Calculated properties

Compound, Symmetry, Method, Room-temperature resistivity [μΩ·cm]
CaZnSi, #109, r2SCAN, 40